Computed values

Within transition-state theory on optB88-vdW//r²SCAN+rVV10, MoO2Cl2 adsorbed on aminated monoclinic HfO2(001), with 3.8 bridging NH2 and 3.8 bridging OH per nm² (1.06 nm² cell, gas at 10 Pa) (remark: not checked against measurements; the slab has a lower form) is found to have a log₁₀ of the equilibrium fractional surface coverage of the undissociated molecule at 250 °C, reactions excluded of 0.0.